A15 V₃Ge [Pm3̄n], ε = +2.4% along [110], all other strain components zero by r²SCAN -> average nearest-neighbour interatomic distance 2.444 angstrom, d_min(Ge–first shell) 2.660 angstrom, maximum distance from Ge to its first-shell neighbors 2.675 angstrom
Ti₂Ba₃O₇ [Fmm2], at p = 2.5 GPa by TASK -> theoretical direct band gap 3.003 eV
SrMgC2O6 [R-3], +2% biaxial strain in the (0001) plane, other dimensions held by r2SCAN+D3(BJ) -> theoretical direct band gap 5.890 eV
LaGeTaO₆ [P3̄1c] by r2SCAN+D3(BJ)-ATM (remark: doubtful) -> hole effective mass mh* harmonically averaged over directions 4.303 m_0